rubidium copper scandium telluride RbCu2Sc3Te6 (space group C2/m)
functional: r2SCAN+rVV10
electron effective mass m_e* at 4° from a: 0.37 m₀
effective mass of electrons along the crystallographic b axis: 0.76 m₀
electron effective mass at 4° from the normal to the ab plane: 2.4 m₀

potassium thallium ruthenium bromide K2TlRuBr6 (space group P-1)
functional: r2SCAN+rVV10
m_e* (18° from [1−11]): 1.5 m₀
m_e* (20° from [11−1]): 2.1 m₀
m_e* (17° from [1−1−1]): 11 m₀

potassium strontium plutonium oxide KSr2PuO6 (space group P21/c)
functional: DFT (r2SCAN)
electron effective mass m_e* at 14° from a: 20 m₀
effective mass of electrons along the crystallographic b axis: 47 m₀

lithium yttrium rhenium nitride Li2YReN4 (space group C2)
functional: DFT (r2SCAN)
electron effective mass at 22° from the normal to the ab plane: 1.2 m₀
effective mass of electrons along the crystallographic b axis: 1.4 m₀
m_e* (2° from [10−1]): 2.4 m₀

potassium platinum hydride K2PtH4 (space group P42/mnm)
functional: DFT (r2SCAN)
electron effective mass in the ab plane: 0.74 m₀
electron m* (∥ c): 0.85 m₀

Na2LiSb (space group P63/mmc)
functional: r2SCAN+rVV10
electron effective mass in the ab plane: 0.23 m₀
electron m* (∥ c): 0.15 m₀

cobalt aluminum selenide CoAl2Se4 (space group R-3m)
functional: r2SCAN+rVV10
electron effective mass in the ab plane: 4.5 m₀

lithium yttrium uranium telluride Li4Y3UTe8 (space group R-3m)
functional: r2SCAN+rVV10
electron effective mass in the ab plane: 0.39 m₀
electron m* (∥ c): 0.53 m₀

gold indium oxide AuInO2 (space group R-3m)
functional: DFT (r2SCAN)
electron effective mass in the ab plane: 0.42 m₀
electron m* (∥ c): 0.40 m₀

C14H14CdN4O4 (space group Iba2)
functional: r2SCAN+rVV10
electron m* (∥ c): 5.6 m₀
effective mass of electrons along the crystallographic b axis: 6.2 m₀
a-axis electron effective mass: 11 m₀

SnAgAsS4 (space group Imma)
functional: DFT (r2SCAN)
a-axis electron effective mass: 0.29 m₀
effective mass of electrons along the crystallographic b axis: 0.35 m₀
electron m* (∥ c): 0.41 m₀

La3As2O7Br (space group P42/mnm)
functional: DFT (r2SCAN)
electron effective mass in the ab plane: 1.0 m₀
electron m* (∥ c): 1.2 m₀

C15H12N6OPbS2 (space group P-1)
functional: r2SCAN+rVV10
m_e* (7° from [1−1−1]): 2.3 m₀
m_e* (2° from [1−11]): 3.5 m₀
m_e* (5° from [110]): 29 m₀

magnesium pyrovanadate (space group C2/c)
functional: DFT (r2SCAN)
electron effective mass m_e* at 7° from a: 3.0 m₀
electron effective mass at 7° from the normal to the ab plane: 4.7 m₀
effective mass of electrons along the crystallographic b axis: 18 m₀

uranium plutonium oxide UPuO4 (space group R-3m)
functional: r2SCAN+U
electron effective mass in the ab plane: 5.3 m₀
electron m* (∥ c): 10 m₀

rubidium yttrium actinium sulfide Rb2YAcS4 (space group P2/m)
functional: r2SCAN+rVV10
effective mass of electrons along the crystallographic b axis: 0.55 m₀
electron effective mass m_e* at 6° from a: 0.60 m₀
electron effective mass at 6° from the normal to the ab plane: 0.75 m₀

rubidium sodium rhodium bromide Rb2NaRhBr6 (space group P-3m1)
functional: r2SCAN+rVV10
electron effective mass in the ab plane: 0.78 m₀
electron m* (∥ c): 12 m₀

cadmium plutonium oxide Cd3PuO6 (space group R-3)
functional: DFT (r2SCAN)
electron effective mass in the ab plane: 14 m₀
electron m* (∥ c): 13 m₀

potassium hexachloroplatinate (space group I4/m)
functional: r2SCAN+rVV10
electron effective mass in the ab plane: 0.69 m₀
electron m* (∥ c): 0.68 m₀

calcium peroxide (space group C2/c)
functional: DFT (r2SCAN)
a-axis electron effective mass: 0.43 m₀
effective mass of electrons along the crystallographic b axis: 1.5 m₀
effective electron mass along c*: 12 m₀

C8H8N2O4 (space group P-1)
functional: r2SCAN+rVV10
m_e* (19° from [101]): 1.7 m₀
m_e* at 11° from b: 2.1 m₀
m_e* (20° from [10−1]): 36 m₀

colquiriite-type NiCaLiF6
functional: r2SCAN+U
electron effective mass in the ab plane: 31 m₀

Na3HoI6 (space group C2)
functional: r2SCAN+rVV10
electron mass in a direction 12° away from the perpendicular to the b–c plane: 1.1 m₀
electron effective mass at 12° from the c axis: 1.5 m₀
effective mass of electrons along the crystallographic b axis: 1.5 m₀

C8H16O4 (space group I4)
functional: r2SCAN+rVV10
electron effective mass in the ab plane: 3.0 m₀
electron m* (∥ c): 1.3 m₀